{"formula": "Ba4 Hf1 O6", "sg": "R-3c", "xc": "a learned potential, harmonic, on a structure that the potential relaxed and DFT didn't", "minimum optical mode frequency at Γ from a machine-learning force field (MLFF, imaginary modes negative) [1/cm]": 49, "ML-potential frequency of the top Gamma-point phonon excluding the LO shift [1/cm]": 591, "MLIP-predicted frequency of the softest cell-doubling mode (negative for an unstable mode) [1/cm]": 42, "largest imaginary phonon frequency from a machine-learning potential (given as negative, 0 if none) [1/cm]": 0, "maximum phonon frequency (machine-learning potential) [1/cm]": 596, "average phonon frequency from a machine-learning interatomic potential [1/cm]": 236}
{"formula": "F1 Nb2 O7 Ta1", "sg": "Cmmm", "xc": "a learned potential, harmonic, on a structure that the potential relaxed and DFT didn't", "minimum optical mode frequency at Γ from a machine-learning force field (MLFF, imaginary modes negative) [1/cm]": -348, "ML-potential frequency of the top Gamma-point phonon excluding the LO shift [1/cm]": 896, "MLIP-predicted frequency of the softest cell-doubling mode (negative for an unstable mode) [1/cm]": -324, "largest imaginary phonon frequency from a machine-learning potential (given as negative, 0 if none) [1/cm]": -348, "maximum phonon frequency (machine-learning potential) [1/cm]": 1075}
{"formula": "La3WSi6O18", "sg": "P3", "xc": "a learned potential, harmonic, on a structure that the potential relaxed and DFT didn't", "minimum optical mode frequency at Γ from a machine-learning force field (MLFF, imaginary modes negative) [1/cm]": 29, "ML-potential frequency of the top Gamma-point phonon excluding the LO shift [1/cm]": 1095, "MLIP-predicted frequency of the softest cell-doubling mode (negative for an unstable mode) [1/cm]": 43, "largest imaginary phonon frequency from a machine-learning potential (given as negative, 0 if none) [1/cm]": -28, "maximum phonon frequency (machine-learning potential) [1/cm]": 1119}
{"formula": "Ca2 Mn3 O8", "sg": "C2/m", "xc": "a learned potential, harmonic, on a structure that the potential relaxed and DFT didn't", "minimum optical mode frequency at Γ from a machine-learning force field (MLFF, imaginary modes negative) [1/cm]": 198, "ML-potential frequency of the top Gamma-point phonon excluding the LO shift [1/cm]": 686, "MLIP-predicted frequency of the softest cell-doubling mode (negative for an unstable mode) [1/cm]": 83, "largest imaginary phonon frequency from a machine-learning potential (given as negative, 0 if none) [1/cm]": 0, "maximum phonon frequency (machine-learning potential) [1/cm]": 720, "average phonon frequency from a machine-learning interatomic potential [1/cm]": 400}